DFT results

Task: estimate the r2SCAN+rVV10 result for CsBa20O20 in P1, triclinic.
Answer: volume per atom 21.8 A^3/atom

Task: estimate the r2SCAN+rVV10 result for PdH2TeO6 in P1, triclinic.
Answer: volume per atom 10.5 A^3/atom